Calculated properties

Calculations on Ca2Zr7O16 in R-3, #148 with r2SCAN yield an energy offset between the first and second valence bands of 0.18 eV.

Calculations on Ba2SrMoO6 in Fm-3m, #225 with r²SCAN+SOC yield a r²SCAN bandgap including SOC of 2.51 eV.

Calculations on Sr4Pt in Cmce, #64 with r²SCAN+rVV10 yield an interband imaginary permittivity ε″ at 3 eV of 2.2 and an interband imaginary permittivity ε″ at 5 eV of 2.1.

Calculations on Cs5Se3 in I4/m, #87 with r²SCAN+rVV10 yield a ⟨q_Bader⟩(Cs) of 0.74 e and a ⟨q_Bader⟩(Se) of -1.23 e.

Calculations on Ra2CeAmO6 in Fm-3m, #225 with r2SCAN yield a net magnetization of 0.0 μB/atom.

With r²SCAN+rVV10, we obtain for NbS2Br2 in C2/m a modulus of the bromine nuclear quadrupole coupling e²Qq/h of 196 MHz and a highest Br NQR frequency of 107 MHz.

Calculations on RbTiVBr6 in C2/c, #15 with r²SCAN+U+rVV10 yield a depth of the opposite-spin VBM below the overall VBM of 1.66 eV and an opposite-spin conduction band edge above the CBM of 0.72 eV.

Calculations on Ba6As2IBr3 in C2/m, #12 with r²SCAN+rVV10 yield a computed fundamental gap including spin–orbit effects of 0.00 eV.

Calculations on MgZn2-type YbCd2 with r2SCAN yield a N(EF) of 0.72 per eV per atom.

Calculations on Cr2SnGeO8 in C2/m, #12 with r²SCAN+U yield a Js of 0.38 T.

Calculations on Li2ZnSnSe4 in Pc with r2SCAN yield an E_form of -1.0 eV per atom.

Calculations on HfCoBC in P4/nmm, #129 with r2SCAN yield a Hf-5d N(EF) per eV per Hf atom of 0.14, a Co-3d N(EF) per eV per Co atom of 0.68, a B-2p N(EF) per eV per B atom of 0.037 and a C-2p N(EF) per eV per C atom of 0.056.

With r2SCAN, we obtain for Hf2ZrN in Cmmm a N(EF) of 0.40 per eV per atom.

Calculations on Ca2Ir2Ga3 in C2/m, #12 with r2SCAN yield an interband imaginary permittivity ε″ at 0.5 eV of 61, an interband imaginary permittivity ε″ at 0.75 eV of 36, an interband imaginary permittivity ε″ at 1 eV of 27, an interband imaginary permittivity ε″ at 1.25 eV of 27, an interband imaginary permittivity ε″ at 1.5 eV of 21 and an interband imaginary permittivity ε″ at 2 eV of 14.

With r2SCAN, we obtain for ZrWRh6 in P4/mmm a C11 of 478 GPa, a C12 of 119 GPa, a C13 of 193 GPa, a C33 of 432 GPa, a C44 of 190 GPa and a C66 of 114 GPa.

With r2SCAN, we obtain for Ni2Cu3Zn4 in C2/m, #12 a C44 of 84.4 GPa, a C55 of 46.6 GPa, a C66 of 97.0 GPa, a C15 of 43.3 GPa, a C25 of -11.0 GPa and a C35 of -28.8 GPa.